{"compound": "Ir₃WSi₄", "space_group": "Pm", "method": "DFT (r2SCAN)", "magnetic moment [μB/atom]": 0.00}
{"compound": "Mn4BeGaB4", "space_group": "Pmmm", "method": "DFT (r2SCAN)", "magnetic moment [μB/atom]": 0.00}
{"compound": "Os₆Ta₂C", "space_group": "Fm3̄m", "method": "DFT (r2SCAN)", "magnetic moment [μB/atom]": 0.00}
{"compound": "BaO", "space_group": "P42/mnm", "method": "DFT (r2SCAN)", "magnetic moment [μB/atom]": 0.00}
{"compound": "rubidium lead trichloride", "space_group": "R3m", "method": "r²SCAN+rVV10", "magnetic moment [μB/atom]": 0.00}
{"compound": "MnNiTe₃", "space_group": "R3̄", "method": "r²SCAN+rVV10", "remark": "the magnetic order is undecided", "magnetic moment [μB/atom]": 0.67}
{"compound": "NiHf2GeTe5", "space_group": "P63/mmc", "method": "r²SCAN+rVV10", "magnetic moment [μB/atom]": 0.00}
{"compound": "Al₃ZnO₅", "space_group": "C2/c", "method": "DFT (r2SCAN)", "magnetic moment [μB/atom]": 0.00}